Computed values

Crystal  Symmetry  Case  Theory  Result
Ca2NbN3  C2/c  -1% biaxial strain in the (010) plane  PBEsol+DMFT  computed bandgap energy 2.84 eV
TiMn2B4  Immm  -  DFT-PBEsol  density of states N(E) averaged over approximately EF ± 0.2 eV 0.444 states/eV per atom; spin polarization around the Fermi energy 27.04 %; largest on-site spin moment 1.863 μB
ScZr2Au3Al3  Amm2  -1% (001) biaxial strain  MACE-MPA-0 (machine-learned potential)  elastic strain energy 2.011 meV atom⁻¹; average of the two in-plane principal stresses (tension taken as positive) -1.718 GPa
NiPdSi2  Pmc2_1  -  DFT-r2SCAN  computed bandgap energy 0.00 eV
CaRhCl6  R-3  +1.12% shear strain between [0001] and [11-20]  DFT-PBEsol  density of states N(E) averaged over approximately EF ± 0.2 eV 0.745 states/eV per atom; elastic strain energy 0.166 meV atom⁻¹; tangential stress 0.206 GPa
MgIrNiGa  F-43m  -  DFT (LDA)  K0 183 GPa
InGa2Al3Sb6  R3  -  mBJ  electron band mass 0.09 m0
Fe5Pt4Ni  P4/mmm  uniaxial [001] strain of -0.75%  DFT-PBEsol  average volume per atom 12.9 Å3/atom